Computed values

formula & space group & case & method & remark & result \\
\hline
MgGaAlO$_4$ & C2/m, #12 & Ge at the Ga position, 1 in 6 & r2SCAN+D3(BJ)-ATM & - & net spin magnetization integrated over the cell 1 μ_B; largest local spin magnetic moment μ$_{spin}$ 0.239 μ_B \\
Sr$_2$GaSbP & P2$_1$/m, #11 & (100) surface plane, 7.0 Å film & r²SCAN & - & electronic DOS in a window of about ±0.2 eV centered on the Fermi energy 0.276 states/eV per atom \\
Hg$_4$Zn$_2$Se$_3$Te$_3$ & Pm, #6 & S at the Se position (site 1 of 3), 1 in 6 & r2SCAN+D4 & - & ΔE$_{sub}$ -0.05 eV \\
Cd$_2$SnO$_4$ & Pbam, #55 & neutral vacant O site (5-fold site), 28-atom cell & r²SCAN & - & average outward displacement of the defect's nearest neighbors -0.046 Å; maximum host-atom displacement 0.113 Å \\
La$_2$Y$_2$Zr$_3$O$_{12}$ & R$\bar{3}$, #148 & - & HSE06 & - & cell parameter a 5.717 Å; c lattice constant 27.11 Å \\
SrCo$_2$Ga$_2$ & I4/mmm, #139 & - & r²SCAN & - & electronic DOS in a window of about ±0.4 eV centered on the Fermi energy 0.537 states/eV per atom \\
V$_3$C & Cmcm, #63 & - & PBEsol & - & E$_f$ -0.40 eV per atom \\
Fr2ThI6 & P-3m1 & (10-10) surface, 21.8 Å film & rev-vdW-DF2 & - & conduction band minimum below the vacuum level 2.57 eV \\
LaY$_2$In & I$\bar{4}$m2, #119 & neutral vacant La site, 36-atom cell & LDA & - & electronic DOS in a window of about ±0.4 eV centered on the Fermi energy 1.230 states/eV per atom \\
LaTaO4 & I41/a & (101) surface, 9.7 Å film & PBEsol & - & conduction band minimum below the vacuum level 1.16 eV \\
γ2-Mn$_5$Al$_8$ & R3m, #160 & - & PBEsol+DMFT & - & highest long-lived on-site d-electron moment in the paramagnetic (PM) phase 2.327 μ_B; maximum short-time (τ = 0) d-shell moment 2.857 μ_B \\
Pt2B & - & (10-11) film, about 10 Å thick, with Au for the outermost Pt & HSE06 & - & calculated band gap E$_g$ 0.00 eV \\
orthorhombic NiGe & Pnma, #62 & (010) surface plane, 5.1 Å film & r²SCAN & - & E$_{vac}$ − E$_F$ 4.55 eV \\
Ti$_5$NbNi$_6$Ag$_3$ & Cmmm, #65 & middle pair & rev-vdW-DF2 & doubtful: it includes the strain energy of another functional's geometry & E(pair) − E(isolated defects) -0.031 eV \\
BiGaO3 & Cm & - & DD-RSH-CAM & - & calculated band gap E$_g$ 4.17 eV \\
V$_2$CoNi$_2$Si$_4$ & P3m1, #156 & Cu at the Ni position (next to 2 Si and 6 V), 1 in 8 & r²SCAN & doubtful & electronic DOS in a window of about ±0.4 eV centered on the Fermi energy 0.528 states/eV per atom; spin polarisation near the Fermi level -4.03 %; net spin magnetization integrated over the cell 2.859 μ_B; largest local spin magnetic moment μ$_{spin}$ 1.402 μ_B \\
CsHSe & R3m, #160 & (11$\bar{2}$0) surface plane, 8.4 Å film & PBEsol & - & γ$_{surf}$ 0.16 J/m² \\
Hf$_4$Ti$_2$CN$_5$ & P1, #1 & - & SCAN+rVV10 & - & electronic DOS in a window of about ±0.4 eV centered on the Fermi energy 0.308 states/eV per atom \\
Y$_2$CoZn & Fm$\bar{3}$m, #225 & - & PBEsol & - & E$_f$ -0.21 eV per atom \\
La6SnBi & P4/mmm & - & r2SCAN-L & - & electronic DOS in a window of about ±0.4 eV centered on the Fermi energy 1.266 states/eV per atom \\
K$_2$Sn$_4$Se$_5$S$_3$ & P1, #1 & - & PET-MAD-S 1.6 (machine-learned potential) & - & E$_f$ -0.74 eV per atom \\
CaIrGaAl & R3m, #160 & (11$\bar{2}$0) surface plane, 4.3 Å film & r²SCAN & - & electronic DOS in a window of about ±0.2 eV centered on the Fermi energy 0.510 states/eV per atom \\
ordered K$_{0.4}$Li$_{0.6}$Br & C2/m, #12 & neutral vacant Br site (site 3 of 3), 30-atom cell & PBEsol & doubtful: the cell's symmetry or starting geometry may have kept it from a lower structure & average outward displacement of the defect's nearest neighbors 0.315 Å; maximum host-atom displacement 0.719 Å \\
W2S3Se & P1 & - & r2SCAN+D3(BJ) & - & cell parameter a 5.543 Å; b-axis lattice constant 6.399 Å; c lattice constant 6.568 Å \\
LiMgBN$_2$ & I$\bar{4}$m2, #119 & S at the N position, 1 in 18 & HSE06 & - & calculated largest gap near E$_F$ 3.483 eV; calculated gap between the highest occupied and lowest unoccupied levels 0.000 eV \\
Bi4Te2S & C2/m & - & HSE06+D3(BJ) & - & calculated band gap E$_g$ 0.00 eV \\
ZrTaRu & - & (110) film, about 11 Å thick, with Rh for the outermost Ru & GAM & - & electronic DOS in a window of about ±0.2 eV centered on the Fermi energy 0.868 states/eV per atom \\
C54-TiSi$_2$ & - & Gd at the Ti position, 1 in 12 & HSE06 & - & electronic DOS in a window of about ±0.4 eV centered on the Fermi energy 0.309 states/eV per atom; spin polarisation near the Fermi level -1.61 %; net spin magnetization integrated over the cell 7.239 μ_B; largest local spin magnetic moment μ$_{spin}$ 7.021 μ_B \\
YGaGe & P3m1, #156 & - & HISS & - & electronic DOS in a window of about ±0.2 eV centered on the Fermi energy 0.140 states/eV per atom \\
Ir$_5$Rh$_4$ & Immm, #71 & (001) surface plane, 11.4 Å film & rev-vdW-DF2 & - & electronic DOS in a window of about ±0.2 eV centered on the Fermi energy 1.194 states/eV per atom \\
Rb$_4$CuAu$_3$O$_8$ & Cm, #8 & - & r²SCAN & - & atomic volume 21.2 Å3/atom \\
CrP & I4$_1$md, #109 & (100) surface plane, 10.5 Å film & r²SCAN & doubtful & E$_{vac}$ − E$_F$ 4.65 eV \\